Computed values

Formula & System & Functional & Remark & Direct multiphonon capture cross-section at 300 K (electron capture at charge -4) [cm²] \\
\hline
monoclinic HfO2 & Tc on Hf's site, net spin 1 μB at charge -4 and 0 μB at charge -5 & HISS + one-dimensional multiphonon theory with HSE06 coupling & one charge is never the lowest (negative U); the repulsion is overstated; such values missed their lab check badly, and real capture can be far faster & 4.1e-22 \\